Q: What does r2SCAN meta-GGA give for Cl_O in a-InGaZnO4 (cooling rate 3 K/ps) (O site, original bond lengths Ga–O 1.88 Å, Zn–O 2.02 and 2.10 Å, In–O 2.29 Å) (remark: a learned potential made the glass; not checked against measurements; one site in one model; includes a lasting rearrangement of the glass)?
A: The trap depth Ec − Et (+1/−1) is -1.13 eV.